{"compound": "cyclo[C(CH2)CCCHCH] adsorbed on Al-terminated D023-ZrAl3(110)", "method": "rev-vdW-DF2", "shortest bond from adsorbate C to surface Al [Å]": 1.98, "shortest bond from adsorbate C to surface Zr [Å]": 2.46, "longest C-C bond length within the adsorbate [Å]": 1.48}
{"compound": "amorphous In-Ga oxide (In:Ga = 2:1)", "system": "H atom (of a hydroxyl; nearest O at 0.989 and 1.83 Å; its O has In at 2.20 Å (which has 6 O), In at 2.20 Å (7 O), In at 2.48 Å (6 O)) at interstitial H (charge +1; as a hydroxyl; nearest metals In at 2.5 Å, In at 2.6 Å, Ga at 2.6 Å, In at 3.0 Å and In at 3.3 Å)", "method": "DFT-r2SCAN", "remark": "such values missed their lab check, which had only other elements; a learned potential made the glass", "quadrupole coupling C_Q of ²H [MHz]": 0.227, "field-gradient asymmetry η": 0.03}
{"compound": "β-Ga2O3", "space_group": "C2/m, No. 12", "system": "Ge_{Ga}–O_{i}, charge 0, spin 1/2, on the Ga site with 4 O at a mean 1.84 Å, about C1 symmetry, nucleus: Ga with 6 O at 1.94 to 2.10 Å, 2.9 Å from the atom with the most spin", "method": "r2SCAN on HSE06 geometries", "remark": "this charge is never the stable one; the isotropic part lacks core polarization; in a test radical the isotropic part was over 25% off the all-electron value", "isotropic ⁶⁹Ga hyperfine coupling a [MHz]": -26.7, "axial ⁶⁹Ga hyperfine coupling b (A∥ = a + 2b) [MHz]": -0.67}
{"compound": "Ti2AlN", "space_group": "P63/mmc, No. 194", "system": "point defect F_{i}, lowest-energy site, F coordinated by 3 Al and 2 Ti, F from HF with H2 as by-product", "method": "DFT-r2SCAN", "remark": "not checked against measurements", "solution energy (without zero-point energy) [eV]": 0.15, "solution energy (with zero-point energy) [eV]": 0.08}